| Crystal | Symmetry | Case | Theory | Shortest W-Se distance (among the unstrained crystal's neighbours, at the highest stress) [Å] | Longest W-Se distance (among the unstrained crystal's neighbours, at the highest stress) [Å] |
|---|---|---|---|---|---|
| WSe2 | P63/mmc, hexagonal | 2H polytype, in tension along [0001], other stresses relaxed | r2SCAN+rVV10 | 2.53 | 2.53 |